PtSrZn (No. 187) | r2SCAN | closest Pt–Zn contact distance: 2.51 Å | closest Sr–Pt contact distance: 3.31 Å
Ca₂Ge₃MnPd₄ (No. 115) | r2SCAN | closest Pd–Ge contact distance: 2.44 Å | closest Mn–Pd contact distance: 2.57 Å | closest Ca–Pd contact distance: 3.22 Å
Al₂Ni (No. 139) | r2SCAN | closest Ni–Al contact distance: 2.40 Å
Au₆Mn₂Pd₃ (No. 12) | r2SCAN | closest Pd–Au contact distance: 2.80 Å | distance between nearest gold atoms: 2.82 Å | closest Mn–Au contact distance: 2.82 Å
In₈Mg₅Sn (No. 82) | r2SCAN | closest Mg–In contact distance: 2.89 Å | distance between nearest indium atoms: 3.07 Å | closest In–Sn contact distance: 3.14 Å
CuMo₁₂O₄₈Zn₁₁ (No. 1) | r2SCAN | closest Mo–O contact distance: 1.72 Å | closest Cu–O contact distance: 1.89 Å | closest Zn–O contact distance: 1.93 Å
ordered ScHf₁.₅Ti₀.₅N₃ (No. 12) | r2SCAN | closest Hf–N contact distance: 2.21 Å | closest Sc–N contact distance: 2.23 Å | closest Ti–N contact distance: 2.23 Å
MoPd2Zn (P4/mmm) | r2SCAN | closest Pd–Zn contact distance: 2.64 Å | distance between nearest molybdenum atoms: 2.77 Å